DFT results

With r²SCAN+rVV10, we obtain for Mg2Cu3ZnO6 in No. 6 (remark: doubtful: a missing or small moment may come from starting with too little spin, or none) a reflectance at 589 nm of 27.70 %, a refractive index at 589 nm of 1.427, an extinction coefficient at 589 nm of 1.416, a refractive index at 193 nm of 1.841 and an extinction coefficient at 193 nm of 0.567. Experimentally, unstrained MgSiO3 (enstatite) has a refractive index of 1.65 (approximate average index). Calculations on MgSiO3 post-perovskite in No. 63 (-3% biaxial strain in the (001) plane, other dimensions held) with r2SCAN meta-GGA yield a reflectance at 589 nm of 7.384 %, a refractive index at 589 nm of 1.746, an extinction coefficient at 589 nm of 0.000, a refractive index at 193 nm of 1.898 and an extinction coefficient at 193 nm of 0.000. With DFT (PBEsol), we obtain for Sn3GeTe4 in P2/c (+3% uniaxial strain along [001]) a reflectance at 589 nm of 76.40 %, a refractive index at 589 nm of 2.807, an extinction coefficient at 589 nm of 5.751, a refractive index at 193 nm of 1.423 and an extinction coefficient at 193 nm of 2.172. With r2SCAN meta-GGA, we obtain for La5As4Bi in No. 139 (-1% uniaxial strain along [110]) a reflectance at 589 nm of 33.26 %, a refractive index at 589 nm of 3.168, an extinction coefficient at 589 nm of 1.270, a refractive index at 193 nm of 1.438 and an extinction coefficient at 193 nm of 2.416. Calculations on ordered Cd0.5Zn0.5SiO3 in No. 156 with mBJ yield a reflectance at 589 nm of 8.840 %, a refractive index at 589 nm of 1.846, an extinction coefficient at 589 nm of 0.022, a refractive index at 193 nm of 1.940 and an extinction coefficient at 193 nm of 0.362. With TM, we obtain for Zr2WSi2 in No. 127 (+0.8% biaxial strain in the (001) plane) a reflectance at 589 nm of 51.95 %, a refractive index at 589 nm of 3.575, an extinction coefficient at 589 nm of 2.971, a refractive index at 193 nm of 2.331 and an extinction coefficient at 193 nm of 2.455. Calculations on Ge3TeSSe4 in No. 156 (on the lattice of Pt3TeSSe4) with MN15-L yield a reflectance at 589 nm of 58.57 %, a refractive index at 589 nm of 3.089, an extinction coefficient at 589 nm of 3.620, a refractive index at 193 nm of 1.280 and an extinction coefficient at 193 nm of 2.382. Calculations on Ga6P2BiSb3 in No. 156 with DFT (PBEsol) yield a reflectance at 589 nm of 44.91 %, a refractive index at 589 nm of 4.739, an extinction coefficient at 589 nm of 1.214, a refractive index at 193 nm of 0.855 and an extinction coefficient at 193 nm of 2.360. With DFT (PBEsol), we obtain for Ga4NP3 in P3m1 (+2% uniaxial strain along [1-100], other dimensions held) a reflectance at 589 nm of 31.46 %, a refractive index at 589 nm of 3.535, an extinction coefficient at 589 nm of 0.255, a refractive index at 193 nm of 1.464 and an extinction coefficient at 193 nm of 2.746. With r2SCAN meta-GGA, we obtain for WAlO4 in No. 12 (remark: doubtful: two programs disagree under PBEsol) a reflectance at 589 nm of 19.41 % and an extinction coefficient at 193 nm of 0.808. Calculations on ordered In0.25Ga0.75P0.25Sb0.75 in No. 156 with r2SCAN meta-GGA yield a reflectance at 589 nm of 38.77 %, a refractive index at 589 nm of 4.194, an extinction coefficient at 589 nm of 0.649, a refractive index at 193 nm of 0.989 and an extinction coefficient at 193 nm of 2.385. Calculations on Y4P3Bi in No. 221 (at 0.5 GPa) with SOGGA yield a reflectance at 589 nm of 37.88 %, a refractive index at 589 nm of 3.092, an extinction coefficient at 589 nm of 1.780, a refractive index at 193 nm of 1.691 and an extinction coefficient at 193 nm of 2.133. With r2SCAN meta-GGA, we obtain for Zr6GaSi in P-6m2 a reflectance at 589 nm of 56.23 %, a refractive index at 589 nm of 3.446, an extinction coefficient at 589 nm of 3.424, a refractive index at 193 nm of 1.674 and an extinction coefficient at 193 nm of 2.559. Calculations on Sc3SnN2 in P63/mmc (at 6 GPa) with TPSS yield a reflectance at 589 nm of 53.87 %, a refractive index at 589 nm of 2.708, a refractive index at 193 nm of 1.678 and an extinction coefficient at 193 nm of 1.892. With DFT (PBEsol), we obtain for CaHgGe in No. 194 a reflectance at 589 nm of 65.56 %, a refractive index at 589 nm of 3.241, an extinction coefficient at 589 nm of 4.433, a refractive index at 193 nm of 0.893 and an extinction coefficient at 193 nm of 1.862. Calculations on KNaLiAu3P2 in No. 160 with SOGGA11-X (remark: doubtful) yield a reflectance at 589 nm of 31.68 % and an extinction coefficient at 589 nm of 0.002. With optPBE-vdW, we obtain for CaIrAu in No. 74 a reflectance at 589 nm of 59.81 %, a refractive index at 589 nm of 2.636, an extinction coefficient at 589 nm of 3.608, a refractive index at 193 nm of 1.638 and an extinction coefficient at 193 nm of 1.470. With r2SCAN meta-GGA, we obtain for NdRh6Ge4 in P-6m2 (at 16 GPa) a reflectance at 589 nm of 52.64 %, a refractive index at 193 nm of 1.853 and an extinction coefficient at 193 nm of 1.927. Calculations on Au6ZnGa in Fmmm with DFT (PBEsol) yield a reflectance at 589 nm of 73.53 %, an extinction coefficient at 589 nm of 3.543 and an extinction coefficient at 193 nm of 1.637. Calculations on Sr2LuInTe4 in No. 10 (at 3 GPa) with mBJ yield a reflectance at 589 nm of 30.09 %, a refractive index at 589 nm of 3.303, an extinction coefficient at 589 nm of 0.619, a refractive index at 193 nm of 1.284 and an extinction coefficient at 193 nm of 2.170. With DFT (PBEsol), we obtain for Ir4ZnGa3 in No. 123 a reflectance at 589 nm of 49.14 %, a refractive index at 589 nm of 3.104, an extinction coefficient at 589 nm of 2.751, a refractive index at 193 nm of 2.736 and an extinction coefficient at 193 nm of 1.784. With DFT-LDA, we obtain for Sr2FeAsO6 in No. 87 (no spin) a reflectance at 589 nm of 11.07 %, a refractive index at 589 nm of 1.683, an extinction coefficient at 589 nm of 0.609, a refractive index at 193 nm of 2.318 and an extinction coefficient at 193 nm of 0.270. Calculations on cubic perovskite PbVO3 with mBEEF yield a reflectance at 589 nm of 24.29 %, a refractive index at 589 nm of 2.900, an extinction coefficient at 589 nm of 0.334, a refractive index at 193 nm of 2.093 and an extinction coefficient at 193 nm of 1.653. With r2SCAN meta-GGA, we obtain for Ba2Sc2Sn2O in I4/mmm a reflectance at 589 nm of 39.19 %, an extinction coefficient at 589 nm of 1.872, a refractive index at 193 nm of 1.273 and an extinction coefficient at 193 nm of 1.679. With DFT-LDA, we obtain for TiNi3 in No. 59 a reflectance at 589 nm of 59.60 %, a refractive index at 589 nm of 4.362, an extinction coefficient at 589 nm of 3.800, a refractive index at 193 nm of 0.910 and an extinction coefficient at 193 nm of 1.883. Experiment gives VSi2 (P6222) a refractive index of 3.849. With r2SCAN meta-GGA, we obtain for VSi2 in No. 62 a reflectance at 589 nm of 43.67 %, a refractive index at 589 nm of 4.189, an extinction coefficient at 589 nm of 1.678, a refractive index at 193 nm of 2.272 and an extinction coefficient at 193 nm of 3.845. With r2SCAN meta-GGA, we obtain for Au6InSn in No. 65 (+1.5% shear strain between [100] and [010]) a reflectance at 589 nm of 73.92 %, a refractive index at 589 nm of 1.701, an extinction coefficient at 589 nm of 4.335, a refractive index at 193 nm of 1.187 and an extinction coefficient at 193 nm of 1.763. Calculations on Co3Pt2PdNi2 in No. 47 (-1.2% uniaxial strain along [001]) with r2SCAN meta-GGA yield a reflectance at 589 nm of 69.36 %, a refractive index at 589 nm of 2.649, an extinction coefficient at 589 nm of 4.611, a refractive index at 193 nm of 1.148 and an extinction coefficient at 193 nm of 1.664. Calculations on MoZr2TiN2 in Amm2 with DFT (PBEsol) yield a reflectance at 589 nm of 53.33 %, a refractive index at 589 nm of 3.329, an extinction coefficient at 589 nm of 3.129, a refractive index at 193 nm of 1.746 and an extinction coefficient at 193 nm of 2.242. Calculations on Ca3MgZn2N2Sb2 in No. 6 (on the lattice of Ca3MgZn2N2As2) with r2SCAN meta-GGA yield a reflectance at 589 nm of 34.35 %, a refractive index at 589 nm of 3.792, an extinction coefficient at 589 nm of 0.374, a refractive index at 193 nm of 1.497 and an extinction coefficient at 193 nm of 1.929. With rMS-RPBEl, we obtain for trirutile MgBi2O6 (+1% biaxial strain in the (001) plane) a reflectance at 589 nm of 20.92 %, a refractive index at 589 nm of 2.553, an extinction coefficient at 589 nm of 0.539, a refractive index at 193 nm of 1.942 and an extinction coefficient at 193 nm of 0.595. With DFT (PBEsol), we obtain for TiAl3-type Pd3In in No. 139 (+2.4% shear strain between [100] and [001]) a reflectance at 589 nm of 62.96 %, a refractive index at 589 nm of 2.428, an extinction coefficient at 589 nm of 3.803, a refractive index at 193 nm of 1.449 and an extinction coefficient at 193 nm of 1.433.